Calculated properties

hybrid DFT (HSE06) gives the Zr-vacancy pair (ZrHf–VO) in monoclinic hafnium dioxide (4-fold Hf-coordinated O site, mean distance 2.20 Å, total magnetic moment 1 μB for q = +1 and 0 μB for q = 0, metastable configuration for q = +1) (remark: the host also self-traps holes; such barriers missed their lab check, and real ones can be far lower) a height of the crossing point above the initial-state minimum in the configuration coordinate diagram, hole capture at q = 0 of 2.02 eV and a Marcus-theory energy barrier to hole capture, initial charge 0 of 1.84 eV.